DFT results

1. SrTeO4 [No. 15], (001) surface, t_film = 8.2 Å: PBEsol ionization energy 5.68 eV